Simulation summary

At the DFT (PBEsol) level, the surface step with line direction [1-10] on the (110) plane of Rh (rhodium) (Fm-3m, no. 225) (obtained from the unreconstructed stepped (5 5 -1) surface with single-layer steps and 9.4 Å terraces) shows a drop in ledge energy per repeat length on geometry optimization of -8 meV, a broken-bond count per step-edge repeat length (terrace contribution subtracted, neighbour cut-off 3.20 Å) of 0.00, a periodicity L along the step direction of 2.67 angstrom and a h_step of 1.33 angstrom. At the DFT (PBEsol) level, the surface step with line direction [011] on the (100) plane of Pt (platinum) (Fm-3m, no. 225) (obtained from the unreconstructed stepped (11 -1 1) surface with single-layer steps and 15.2 Å terraces) shows a drop in ledge energy per repeat length on geometry optimization of 206 meV, a broken-bond count per step-edge repeat length (terrace contribution subtracted, neighbour cut-off 3.32 Å) of 1, a periodicity L along the step direction of 2.77 angstrom and a h_step of 1.96 angstrom.